Calculated properties

Calculations on the silicon–aluminum complex (Si_Zr–Al_Zr) in baddeleyite (ZrO2) (charge 0, spin 1/2, about C1 symmetry, nucleus: Zr with 7 O at 2.07 to 2.22 Å, 2.22 Å from the atom with the most spin) with DFT-HSE06 (remark: a lower, rearranged state exists) yield an e²qQ/h (⁹¹Zr) of -46.3 MHz, a η of 0.33, a Voronoi spin population of the atom of -0.013 electrons, a s-orbital spin population in the atom's PAW sphere of -0.002 electrons, a p-projected spin magnetization within the atom's PAW sphere of -0.001 electrons and a d-projected spin magnetization within the atom's PAW sphere of -0.008 electrons.
Calculations on Al on Zr's site next to F on O's site in HfZrO4 [Pc] (polar orthorhombic phase, Hf and Zr in alternate (001) planes, charge -1, spin 1/2, on the O site with 1 Hf and 2 Zr at a mean 2.11 Å, about C1 symmetry, nucleus: Zr with 7 O at 2.06 to 2.29 Å, 3.49 Å from the atom with the most spin) with DD-PBE0 on HSE06 geometries (remark: not checked against measurements) yield an e²qQ/h (⁹¹Zr) of -19.0 MHz.